Calculated properties

crystal & space group & functional & remark & total magnetic moment per atom [μB/atom] \\
\hline
bismuth indium sulfide (BiInS2) & P2_1/m & HSE & - & 0.00 \\
BaSc2Si3O10 & P2_1/m & r²SCAN & - & 0.00 \\
barium titanium oxide (Ba4Ti11O26) & P1 & r2SCAN+U & - & 0.00 \\
ordered AlAs0.5P0.5 & P-4m2 & r2SCAN+rVV10 & - & 0.00 \\
CaSeO4 & I41/a & r²SCAN & - & 0.00 \\
η-Mo4Co2C & - & GGA-PBEsol & the magnetic order is undecided & 0.07 \\
Sr3Ge4P6 & P21/m & r²SCAN & - & 0.00 \\
copper manganese oxide (Cu7Mn11O24) & P1 & r2SCAN+U & - & 0.86 \\
iron aluminum germanide (Fe14AlGe) & Pm-3m & r²SCAN & - & 2.25 \\
Na3OBr & Pm-3m & r²SCAN & - & 0.00 \\
barium gold germanide (BaAu3Ge) & P4/nmm & r²SCAN & - & 0.00 \\
calcium aluminum vanadium oxide (Ca2AlVO5) & Ima2 & r²SCAN & - & 0.00 \\
silver telluride (AgTe5) & Cmcm & r²SCAN & - & 0.00 \\
vanadium manganese nickel phosphide (VMn2NiP2) & Pmc2_1 & r²SCAN & - & 0.00 \\
švenekite (calcium dihydrogen arsenate) & - & r²SCAN & - & 0.00 \\
monoclinic Cu2SiS3 & - & r²SCAN & - & 0.00 \\